lanthanum stannate pyrochlore / time-dependent r2SCAN / energy of the dominant peak in the electron energy-loss spectrum from time-dependent DFT: 30.4 eV
Y2O2(O2) (space group C2/m) / time-dependent r2SCAN / energy of the dominant peak in the electron energy-loss spectrum from time-dependent DFT: 37.1 eV